* Rb5CuSb2 (R-3m): PBEsol hole effective mass (harmonic mean over directions) 1.085 m₀, G_H 5.27 GPa, isotropic Young's modulus in the Voigt–Reuss–Hill (VRH) scheme 14.17 GPa, C11 28.45 GPa, C12 12.36 GPa
* Sr6SiGeO2 (Imm2), under an applied pressure of 2 GPa: PBEsol (remark: without LO-TO splitting) highest phonon wavenumber at q = 0 (without LO–TO splitting) 367 1/cm
* MgZrIrTl (F-43m): CAM-B3LYP calculated lowest direct bandgap 3.956 eV
* Y3Co2Ga (P4/mmm), -2.25% biaxial strain in the (001) plane: HSE06 magnetic moment 0.23 μB/atom
* TaVPt2Al2 (P-4m2): PBEsol C44 85.15 GPa, ν_H 0.317, polycrystalline longitudinal elastic wave velocity v_l 5.039 km s⁻¹, transverse acoustic velocity v_T in polycrystalline form 2.607 km s⁻¹, elastic-constant Debye temperature T_D 335.2 K
* alpha-Sr2VO4 (I4/mmm), +2.4% biaxial strain in the (100) plane, other dimensions held: r²SCAN+D3(BJ)-ATM magnetic moment 0.14 μB/atom
* KHClI (Pm): r2SCAN static dielectric constant κ 4.8
* VIr3 (P6_3/mmc): RPA@r²SCAN formation energy per atom -0.55 eV per atom
* Sn2Si2CGe3 (Amm2): r2SCAN formation energy per atom 0.38 eV per atom
* Cd2Hg2ZnSTe4 (Cm): r2SCAN volume 31.7 Å3/atom
* In6As2Se3S (C2): PBEsol calculated bandgap energy 0.00 eV
* SrCa3Ge4 (Cm), -2% [100] uniaxial strain: HSE12s volume 25.7 Å3/atom